Computed values

compound & symmetry & case & functional & remark & result \\
\hline
α-quartz SiO2 & P3221 & B on Si's site next to interstitial Na, charge 0, C1 symmetry, local vibrational mode: the 2nd highest of 3, in a phonon gap & DFT-r2SCAN & its lab check passed, but had no case like this & harmonic wavenumber 960 cm-1; harmonic wavenumber (¹⁰B in place of ¹¹B at the defect's B) 978 cm-1 \\
diamond cubic Si & - & pair made of a substitutional carbon impurity and the oxygen interstitial ($\mathrm{C_{Si}}$–$\mathrm{O_{i}}$), charge 0, Cs symmetry, local vibrational mode: the 3rd highest of 5 & PBEsol at r2SCAN's lattice & - & harmonic wavenumber (64-site cell, one k-point) 610 cm-1 \\
β-Si$_3$N$_4$(0001) covered with NH$_2$ (6.0 nm⁻²) and NH (6.0 nm⁻²) & - & band of the symmetric N-H stretch of weakly hydrogen-bonded NH2 bonded to Si (one mode per cell) at the reacting site after the step N-H* + SiH3(NiPr2) → N-SiH3* + HNiPr2, 1.5 nm² per periodic cell & rev-vdW-DF2 & such values missed their lab check in r2SCAN+rVV10; the product may have lower forms & harmonic wavenumber 3393 cm-1 \\